{"formula": "BaGaSnH", "sg": "P3m1", "xc": "DFT (r2SCAN)", "heat of formation [eV atom⁻¹]": -0.62}
{"formula": "GeB4O7", "sg": "P1, no. 1", "xc": "DFT (r2SCAN)", "heat of formation [eV atom⁻¹]": -2.31}
{"formula": "VCo3Be2", "sg": "P-3m1", "xc": "DFT-PBEsol", "heat of formation [eV atom⁻¹]": -0.34}
{"formula": "SrCdSb2", "sg": "P21/m", "xc": "r2SCAN+rVV10", "heat of formation [eV atom⁻¹]": -0.70}
{"formula": "Cs3Bi2Br9", "sg": "Cm, no. 8", "xc": "r2SCAN+rVV10", "heat of formation [eV atom⁻¹]": -1.40}
{"formula": "Ra2LaBiO6", "sg": "R3, no. 146", "xc": "r2SCANh", "heat of formation [eV atom⁻¹]": -2.38}
{"formula": "Sr2H3I", "sg": "P-3m1, no. 164", "xc": "DFT (r2SCAN)", "heat of formation [eV atom⁻¹]": -1.01}
{"formula": "As2O3", "sg": "C2, no. 5", "expt.": "As2O3 (claudetite, P21/c): formation enthalpy -655.67 kJ/mol (298.15 K)", "xc": "r2SCAN+D4", "heat of formation [eV atom⁻¹]": -1.27}
{"formula": "BaPa2O6", "sg": "I4/mmm", "xc": "DFT (r2SCAN)", "heat of formation [eV atom⁻¹]": -3.77}
{"formula": "MnHfO3", "sg": "R-3, no. 148", "xc": "DFT (r2SCAN)", "heat of formation [eV atom⁻¹]": -2.99}
{"formula": "MgB2Te2Cl2", "sg": "P3m1", "xc": "r2SCAN+rVV10", "heat of formation [eV atom⁻¹]": -0.86}
{"formula": "KPtCrF6", "sg": "F-43m", "xc": "DFT (r2SCAN)", "heat of formation [eV atom⁻¹]": -2.35}